Simulation summary

r2SCAN predicts that Ge-site B (B_{Ge}) (next to 4 Sn) in Sn₅Ge₇ [P3, #143] (1 in 21) has a lattice parameter a of 7.304 Å, a lattice parameter c of 7.011 Å, an average distance from the impurity site to the 4 nearest atoms of 2.294 Å and a change in cell volume per atom of -2.755 %.